When V₅Cr₃ (space group No. 123) (uniaxial [110] strain of +2%, laterally clamped) is calculated with GGA-PBEsol, the reflectivity at 589 nm is 60.59 %, the n(589 nm) is 4.077, the absorption index k at 589 nm is 3.950, the n(193 nm) is 0.719 and the absorption index k at 193 nm is 2.135.
We ran mBJ on LuTiNO₂ (space group No. 74) and found that its median photon energy of the optical transitions is 5.534 eV.
We ran MGGAC on EuI2 (space group Pnma) and found that its net spin moment is 2.33 μB per atom.
When Ti₄InPbN₂ (space group No. 187) (-1.2% equibiaxial strain in (0001)) is calculated with MACE-MPA-0 (machine-learned potential), the atomic volume is 14.7 Å3/atom.